Computed values

demicheleite-(Br) (bismuth sulfobromide), uniaxial strain ε = +2.4% along [010]; r2SCAN+rVV10; CBM effective mass: 0.43 m_0